{"formula": "TlFeO2", "sg": "#4", "xc": "r²SCAN+rVV10", "E(trial's own order) − E(lowest order found, collinear or not) [meV per magnetic atom]": 23.5, "noncollinear stabilization energy with the crystal structure held fixed [meV per magnetic atom]": 16.4, "angle between the nearest non-collinear spins [°]": 134, "energy lowering from the most stable collinear to a non-collinear spin structure [meV per magnetic atom]": 23.5, "E(lowest coplanar or collinear) − E(noncoplanar) [meV per magnetic atom]": 0.0, "energy of the FM state above the lowest magnetic order (collinear or noncollinear) [meV per magnetic atom]": 413}
{"formula": "Fe4Mo2O9", "sg": "#2", "xc": "r²SCAN+U", "E(trial's own order) − E(lowest order found, collinear or not) [meV per magnetic atom]": 0.9, "noncollinear stabilization energy with the crystal structure held fixed [meV per magnetic atom]": 0.6, "angle between the nearest non-collinear spins [°]": 162, "energy lowering from the most stable collinear to a non-collinear spin structure [meV per magnetic atom]": 0.9, "energy of the FM state above the lowest magnetic order (collinear or noncollinear) [meV per magnetic atom]": 270, "μ₀M (noncollinearity allowed) [T]": 0.00}
{"formula": "Zn3Mn5O8", "sg": "#217", "xc": "r²SCAN+U", "E(trial's own order) − E(lowest order found, collinear or not) [meV per magnetic atom]": 12.7, "noncollinear stabilization energy with the crystal structure held fixed [meV per magnetic atom]": 14.0, "angle between the nearest non-collinear spins [°]": 119, "energy lowering from the most stable collinear to a non-collinear spin structure [meV per magnetic atom]": 12.6, "E(lowest coplanar or collinear) − E(noncoplanar) [meV per magnetic atom]": 0.0, "energy of the FM state above the lowest magnetic order (collinear or noncollinear) [meV per magnetic atom]": 134}
{"formula": "NaBaTi5OsO14", "sg": "#160", "xc": "r²SCAN+U", "E(trial's own order) − E(lowest order found, collinear or not) [meV per magnetic atom]": 17.6, "noncollinear stabilization energy with the crystal structure held fixed [meV per magnetic atom]": 11.8, "angle between the nearest non-collinear spins [°]": 120, "energy lowering from the most stable collinear to a non-collinear spin structure [meV per magnetic atom]": 11.8, "E(lowest coplanar or collinear) − E(noncoplanar) [meV per magnetic atom]": 0.0, "energy of the FM state above the lowest magnetic order (collinear or noncollinear) [meV per magnetic atom]": 151}
{"formula": "monoclinic Mo9O26", "sg": "#13", "xc": "r²SCAN+U", "E(trial's own order) − E(lowest order found, collinear or not) [meV per magnetic atom]": 0.0, "noncollinear stabilization energy with the crystal structure held fixed [meV per magnetic atom]": 0.0, "energy lowering from the most stable collinear to a non-collinear spin structure [meV per magnetic atom]": 0.0, "E(lowest coplanar or collinear) − E(noncoplanar) [meV per magnetic atom]": 0.0, "energy of the FM state above the lowest magnetic order (collinear or noncollinear) [meV per magnetic atom]": 0.0, "μ₀M (noncollinearity allowed) [T]": 0.00}
{"formula": "Fe2W2O9", "sg": "#36", "xc": "r²SCAN+U", "E(trial's own order) − E(lowest order found, collinear or not) [meV per magnetic atom]": 15.0, "noncollinear stabilization energy with the crystal structure held fixed [meV per magnetic atom]": 17.2, "angle between the nearest non-collinear spins [°]": 120, "energy lowering from the most stable collinear to a non-collinear spin structure [meV per magnetic atom]": 14.1, "E(lowest coplanar or collinear) − E(noncoplanar) [meV per magnetic atom]": 0.0, "energy of the FM state above the lowest magnetic order (collinear or noncollinear) [meV per magnetic atom]": 187}
{"formula": "Mn3AlO6", "sg": "#206", "xc": "r²SCAN+U", "E(trial's own order) − E(lowest order found, collinear or not) [meV per magnetic atom]": 5.2, "noncollinear stabilization energy with the crystal structure held fixed [meV per magnetic atom]": 5.4, "angle between the nearest non-collinear spins [°]": 60, "energy lowering from the most stable collinear to a non-collinear spin structure [meV per magnetic atom]": 5.2, "E(lowest coplanar or collinear) − E(noncoplanar) [meV per magnetic atom]": 0.0, "energy of the FM state above the lowest magnetic order (collinear or noncollinear) [meV per magnetic atom]": 22}
{"formula": "Mn3O2(OH)2", "sg": "#199", "xc": "r²SCAN+U", "E(trial's own order) − E(lowest order found, collinear or not) [meV per magnetic atom]": 7.6, "noncollinear stabilization energy with the crystal structure held fixed [meV per magnetic atom]": 9.5, "angle between the nearest non-collinear spins [°]": 135, "energy lowering from the most stable collinear to a non-collinear spin structure [meV per magnetic atom]": 7.6, "E(lowest coplanar or collinear) − E(noncoplanar) [meV per magnetic atom]": 0.0, "energy of the FM state above the lowest magnetic order (collinear or noncollinear) [meV per magnetic atom]": 96}
{"formula": "Mg10MnBi6Te2", "sg": "#156", "xc": "r²SCAN+rVV10", "E(trial's own order) − E(lowest order found, collinear or not) [meV per magnetic atom]": 0.0, "noncollinear stabilization energy with the crystal structure held fixed [meV per magnetic atom]": 0.0, "energy lowering from the most stable collinear to a non-collinear spin structure [meV per magnetic atom]": 0.0, "E(lowest coplanar or collinear) − E(noncoplanar) [meV per magnetic atom]": 0.0, "energy of the FM state above the lowest magnetic order (collinear or noncollinear) [meV per magnetic atom]": 57, "μ₀M (noncollinearity allowed) [T]": 0.00}
{"formula": "Cu3FeGa2Rh2O9", "sg": "#187", "xc": "r²SCAN+U", "E(trial's own order) − E(lowest order found, collinear or not) [meV per magnetic atom]": 22.5, "noncollinear stabilization energy with the crystal structure held fixed [meV per magnetic atom]": 27.0, "angle between the nearest non-collinear spins [°]": 120, "energy lowering from the most stable collinear to a non-collinear spin structure [meV per magnetic atom]": 22.5, "E(lowest coplanar or collinear) − E(noncoplanar) [meV per magnetic atom]": 0.0, "μ₀M (noncollinearity allowed) [T]": 0.00}
{"formula": "KBiIrO6", "sg": "P312", "xc": "DFT-r2SCAN", "E(trial's own order) − E(lowest order found, collinear or not) [meV per magnetic atom]": 7.1, "noncollinear stabilization energy with the crystal structure held fixed [meV per magnetic atom]": 8.3, "angle between the nearest non-collinear spins [°]": 120, "energy lowering from the most stable collinear to a non-collinear spin structure [meV per magnetic atom]": 7.1, "E(lowest coplanar or collinear) − E(noncoplanar) [meV per magnetic atom]": 0.0, "μ₀M (noncollinearity allowed) [T]": 0.00}
{"formula": "ZnCo2MnO4", "sg": "I-42m", "xc": "r²SCAN+U", "E(trial's own order) − E(lowest order found, collinear or not) [meV per magnetic atom]": 0.0, "noncollinear stabilization energy with the crystal structure held fixed [meV per magnetic atom]": 0.0, "energy lowering from the most stable collinear to a non-collinear spin structure [meV per magnetic atom]": 0.0, "E(lowest coplanar or collinear) − E(noncoplanar) [meV per magnetic atom]": 0.0, "energy of the FM state above the lowest magnetic order (collinear or noncollinear) [meV per magnetic atom]": 107, "μ₀M (noncollinearity allowed) [T]": 0.12}
{"formula": "MnO", "sg": "P63/mmc", "xc": "r²SCAN+U", "E(trial's own order) − E(lowest order found, collinear or not) [meV per magnetic atom]": 0.0, "noncollinear stabilization energy with the crystal structure held fixed [meV per magnetic atom]": 0.0, "energy lowering from the most stable collinear to a non-collinear spin structure [meV per magnetic atom]": 0.0, "E(lowest coplanar or collinear) − E(noncoplanar) [meV per magnetic atom]": 0.0, "energy of the FM state above the lowest magnetic order (collinear or noncollinear) [meV per magnetic atom]": 89, "μ₀M (noncollinearity allowed) [T]": 0.00}
{"formula": "Cu5FeSc4Ga2O13", "sg": "#187", "xc": "r²SCAN+U", "E(trial's own order) − E(lowest order found, collinear or not) [meV per magnetic atom]": 22.4, "noncollinear stabilization energy with the crystal structure held fixed [meV per magnetic atom]": 24.9, "angle between the nearest non-collinear spins [°]": 120, "energy lowering from the most stable collinear to a non-collinear spin structure [meV per magnetic atom]": 21.6, "E(lowest coplanar or collinear) − E(noncoplanar) [meV per magnetic atom]": 0.0, "energy of the FM state above the lowest magnetic order (collinear or noncollinear) [meV per magnetic atom]": 319}
{"formula": "MnFe3In2O9", "sg": "#63", "xc": "r²SCAN+U+rVV10", "E(trial's own order) − E(lowest order found, collinear or not) [meV per magnetic atom]": 8.4, "noncollinear stabilization energy with the crystal structure held fixed [meV per magnetic atom]": 8.8, "angle between the nearest non-collinear spins [°]": 133, "energy lowering from the most stable collinear to a non-collinear spin structure [meV per magnetic atom]": 7.1, "E(lowest coplanar or collinear) − E(noncoplanar) [meV per magnetic atom]": 0.0, "energy of the FM state above the lowest magnetic order (collinear or noncollinear) [meV per magnetic atom]": 192}
{"formula": "β-manganese dioxide", "sg": "#136", "xc": "r²SCAN+U", "E(trial's own order) − E(lowest order found, collinear or not) [meV per magnetic atom]": 1.1, "noncollinear stabilization energy with the crystal structure held fixed [meV per magnetic atom]": 1.1, "angle between the nearest non-collinear spins [°]": 72, "energy lowering from the most stable collinear to a non-collinear spin structure [meV per magnetic atom]": 1.1, "E(lowest coplanar or collinear) − E(noncoplanar) [meV per magnetic atom]": 0.0, "energy of the FM state above the lowest magnetic order (collinear or noncollinear) [meV per magnetic atom]": 32}